Simulation summary

compound & case & theory & remark & Bader charge on O in the core-hole state, including the charge of the hole [e] & gain in QTAIM electron population of the adsorbate due to the core hole (exaggerates the charge transfer) \\
\hline
α-cristobalite SiO2(101) with 4.9 single silanols per nm² & O atom (in C13H17HfO4; bonded to 2 O) of the adsorbed product of the step O-Hf(MeCp)2(OMe)* + O3 → O-Hf(MeCp)(OMe)(MeCpO3)* (earlier: Hf(MeCp)2Me(OMe) binds at O-H and loses Me as CH4), coverage 0.61 per nm² & r2SCAN on r2SCAN+rVV10 geometries & the product may have lower forms; less sure, as electrons probably drifted into a level that the hole pulls down & 0.01 & 0.08 \\